{"formula": "the aqueous reaction H2O + [BF3(OH)]⁻ → HF + [BF2(OH)2]⁻", "case": "undissociated molecules at 1 mol/L in pure water, no explicit solvent", "xc": "LC-ωPBE-D3(BJ)/SMD//B3LYP-D4", "remark": "ωB97M-V favors borates' fluorination far too much, to judge by measurements; the continuum hydrates HF too weakly", "ΔrG(25 °C) [kJ mol⁻¹]": 50.6}
{"formula": "aqueous reaction CH3C(O)OOH + H14OSi9 (SMILES O[Si]12[SiH2][SiH]3[SiH2][SiH]([SiH2][SiH]1[SiH2]3)[SiH2]2) → CH3COOH + H14O2Si9 (SMILES O[Si]12O[SiH2][SiH]3[SiH2][SiH]([SiH2][SiH]1[SiH2]3)[SiH2]2)", "case": "undissociated solutes at 1 mol L⁻¹ in pure water, no explicit solvent molecules", "xc": "DLPNO-CCSD(T)/CBS//B3LYP-D4 plus ωB97M-V/SMD solvation", "remark": "checked against only a few measurements", "ΔrG(25 °C) [kJ mol⁻¹]": -514.2}
{"formula": "reaction CH3C(O)OOH + SiF(OH)(SiH3)2 → CH3COOH + SiF(OH)(SiH3)(OSiH3) in aqueous solution", "case": "undissociated solutes at 1 mol L⁻¹ in pure water, no explicit solvent molecules", "xc": "ωB97M-V/SMD//B3LYP-D4", "remark": "checked against only a few measurements", "ΔrG(25 °C) [kJ mol⁻¹]": -550.8, "ΔE_rxn (electronic) [kJ mol⁻¹]": -557.7}
{"formula": "reaction CH3C(O)OOH + Si(OH)3(CH3) → CH3COOH + Si(OH)3(OCH3) in aqueous solution", "case": "undissociated solutes at 1 mol L⁻¹ in pure water, no explicit solvent molecules", "xc": "ωB97M-V/SMD//B3LYP-D4", "remark": "checked against only a few measurements", "ΔrG(25 °C) [kJ mol⁻¹]": -330.1, "ΔE_rxn (electronic) [kJ mol⁻¹]": -338.8}
{"formula": "reaction in water with reactants H3PO4 and Si(OH)(OSiH3)2(NHSiH3) and products Si(OH)(OSiH3)(NHSiH3)(OP(O)(OH)2) and SiH3(OH)", "case": "undissociated solutes at 1 mol L⁻¹ in pure water, no explicit solvent molecules", "xc": "ωB97M-V/SMD//B3LYP-D4", "remark": "checked against only a few measurements", "ΔrG(25 °C) [kJ mol⁻¹]": 7.5, "ΔE_rxn (electronic) [kJ mol⁻¹]": -1.3}
{"formula": "aqueous HCl + Si(OH)3(OAl(OH)2(H2O)) reaction that gives Si(OH)4 + AlCl(OH)2(H2O)", "case": "undissociated solutes at 1 mol L⁻¹ in pure water, no explicit solvent molecules", "xc": "ωB97M-V/SMD//B3LYP-D4", "remark": "checked against only a few measurements", "ΔrG(25 °C) [kJ mol⁻¹]": -21.6, "ΔE_rxn (electronic) [kJ mol⁻¹]": -13.1}
{"formula": "reaction HF + SiH2(OSiH3)2 → SiH2F(OSiH3) + SiH3(OH) in aqueous solution", "case": "undissociated solutes at 1 mol L⁻¹ in pure water, no explicit solvent molecules", "xc": "DLPNO-CCSD(T)/CBS//B3LYP-D4 plus ωB97M-V/SMD solvation", "remark": "checked against only a few measurements; the continuum hydrates HF too weakly", "ΔrG(25 °C) [kJ mol⁻¹]": -25.1}
{"formula": "reaction H2O2 + SiH(GeH3)(SiH3)2 → H2O + SiH(GeH3)(SiH3)(OSiH3) in aqueous solution", "case": "undissociated solutes at 1 mol L⁻¹ in pure water, no explicit solvent molecules", "xc": "ωB97M-V/C-PCM//B3LYP-D4", "remark": "checked against only a few measurements", "ΔrG(25 °C) [kJ mol⁻¹]": -481.7}
{"formula": "reaction Si(OH)3(CH3) + NH2OH → CH4 + Si(OH)3(ONH2) in aqueous solution", "case": "undissociated solutes at 1 mol L⁻¹ in pure water, no explicit solvent molecules", "xc": "PBE0-D3(BJ)/SMD//B3LYP-D4", "remark": "checked against only a few measurements", "ΔrG(25 °C) [kJ mol⁻¹]": -78.1}
{"formula": "aqueous NH3 + Ti(OH)3(OTi(OH)3) reaction that gives Ti(OH)3(NH2) + Ti(OH)4", "case": "undissociated solutes at 1 mol L⁻¹ in pure water, no explicit solvent molecules", "xc": "LC-ωPBE-D3(BJ)/SMD//B3LYP-D4", "remark": "checked against only a few measurements", "ΔrG(25 °C) [kJ mol⁻¹]": 20.9}
{"formula": "the aqueous reaction H2O2 + Ge(OH)3(SnH3) → H2O + Ge(OH)3(OSnH3)", "case": "undissociated molecules at 1 mol/L in pure water, no explicit solvent", "xc": "LC-ωPBE-D3(BJ)/SMD//B3LYP-D4", "remark": "checked against only a few measurements", "ΔrG(25 °C) [kJ mol⁻¹]": -356.7}
{"formula": "reaction H2O + SiH(OH)2(SiH3) → SiH(OH)3 + SiH4 in aqueous solution", "case": "undissociated solutes at 1 mol L⁻¹ in pure water, no explicit solvent molecules", "xc": "LC-ωPBE-D3(BJ)/SMD//B3LYP-D4", "remark": "checked against only a few measurements", "ΔrG(25 °C) [kJ mol⁻¹]": -118.0}
{"formula": "reaction HF + GeH(GeH3)2(SiH3) → GeHF(GeH3)2 + SiH4 in aqueous solution", "case": "undissociated solutes at 1 mol L⁻¹ in pure water, no explicit solvent molecules", "xc": "PBE0-D3(BJ)/SMD//B3LYP-D4", "remark": "checked against only a few measurements; the continuum hydrates HF too weakly", "ΔrG(25 °C) [kJ mol⁻¹]": -14.2}
{"formula": "the aqueous reaction H2O2 + GeF(OH)2(SiH3) → H2O + GeF(OH)2(OSiH3)", "case": "undissociated molecules at 1 mol/L in pure water, no explicit solvent", "xc": "ωB97M-V/SMD//B3LYP-D4", "remark": "checked against only a few measurements", "ΔrG(25 °C) [kJ mol⁻¹]": -431.0, "ΔE_rxn (electronic) [kJ mol⁻¹]": -443.6}
{"formula": "reaction NH3 + Si(OH)3(SiH3) → Si(OH)3(NH2) + SiH4 in aqueous solution", "case": "undissociated solutes at 1 mol L⁻¹ in pure water, no explicit solvent molecules", "xc": "r2SCAN-D4/SMD//B3LYP-D4", "remark": "checked against only a few measurements", "ΔrG(25 °C) [kJ mol⁻¹]": -77.2}
{"formula": "reaction HF + SiH4 → SiH3F + H2 in aqueous solution", "case": "undissociated solutes at 1 mol L⁻¹ in pure water, no explicit solvent molecules", "xc": "PBE0-D3(BJ)/SMD//B3LYP-D4", "remark": "checked against only a few measurements; the continuum hydrates HF too weakly", "ΔrG(25 °C) [kJ mol⁻¹]": -78.3}
{"formula": "the aqueous reaction HF + SiCl(OSiH3)3 → SiFCl(OSiH3)2 + SiH3(OH)", "case": "undissociated molecules at 1 mol/L in pure water, no explicit solvent", "xc": "DLPNO-CCSD(T)/CBS//B3LYP-D4 plus ωB97M-V/SMD solvation", "remark": "checked against only a few measurements; the continuum hydrates HF too weakly", "ΔrG(25 °C) [kJ mol⁻¹]": -18.3}
{"formula": "the aqueous reaction H2O2 + H8OSi4 (SMILES O[SiH]1[SiH2][SiH2][SiH2]1) → H2O + H8O2Si4 (SMILES O[SiH]1O[SiH2][SiH2][SiH2]1)", "case": "undissociated molecules at 1 mol/L in pure water, no explicit solvent", "xc": "LC-ωPBE-D3(BJ)/SMD//B3LYP-D4", "remark": "checked against only a few measurements", "ΔrG(25 °C) [kJ mol⁻¹]": -543.1}
{"formula": "the aqueous reaction H3PO4 + SiBr(SiH3)3 → HBr + Si(SiH3)3(OP(O)(OH)2)", "case": "undissociated molecules at 1 mol/L in pure water, no explicit solvent", "xc": "ωB97M-V/C-PCM//B3LYP-D4", "remark": "checked against only a few measurements", "ΔrG(25 °C) [kJ mol⁻¹]": 22.3}
{"formula": "reaction Si(OH)(NH2)2(NHSiH3) + H2SO4 → SiH3(NH2) + Si(OH)(NH2)2(OS(O)2(OH)) in water", "case": "undissociated solutes at 1 mol L⁻¹ in pure water, no explicit solvent molecules", "xc": "ωB97M-V/SMD//B3LYP-D4", "remark": "checked against only a few measurements", "ΔrG(25 °C) [kJ mol⁻¹]": -102.1, "ΔE_rxn (electronic) [kJ mol⁻¹]": -108.8}
{"formula": "reaction SiF(NH2)3 + H2O → NH3 + SiF(OH)(NH2)2 in aqueous solution", "case": "undissociated solutes at 1 mol L⁻¹ in pure water, no explicit solvent molecules", "xc": "PBE0-D3(BJ)/SMD//B3LYP-D4", "remark": "checked against only a few measurements", "ΔrG(25 °C) [kJ mol⁻¹]": -45.3}
{"formula": "reaction HF + Ga(OH)2(AsH2)(H2O) → AsH3 + GaF(OH)2(H2O) in aqueous solution", "case": "undissociated solutes at 1 mol L⁻¹ in pure water, no explicit solvent molecules", "xc": "PBE0-D3(BJ)/SMD//B3LYP-D4", "remark": "checked against only a few measurements; the continuum hydrates HF too weakly", "ΔrG(25 °C) [kJ mol⁻¹]": -34.4}
{"formula": "reaction CH3C(O)OOH + SnH3(SiH3) → CH3COOH + SnH3(OSiH3) in aqueous solution", "case": "undissociated solutes at 1 mol L⁻¹ in pure water, no explicit solvent molecules", "xc": "LC-ωPBE-D3(BJ)/SMD//B3LYP-D4", "remark": "checked against only a few measurements", "ΔrG(25 °C) [kJ mol⁻¹]": -420.0}
{"formula": "reaction H2O + GeH(OH)(GeH3)2 → GeH4 + GeH(OH)2(GeH3) in aqueous solution", "case": "undissociated solutes at 1 mol L⁻¹ in pure water, no explicit solvent molecules", "xc": "r2SCAN-D4/SMD//B3LYP-D4", "remark": "checked against only a few measurements", "ΔrG(25 °C) [kJ mol⁻¹]": -17.4}